Calculated properties

With r²SCAN, we obtain for a W(Ga) center in gallium(III) nitride (GaN) (charge +3) an on-site IFC of W (softest axis) of 45.4 eV/Å², a middle eigenvalue of the on-site force-constant matrix of W of 49.1 eV/Å² and a largest eigenvalue of the on-site force-constant matrix of W of 49.1 eV/Å².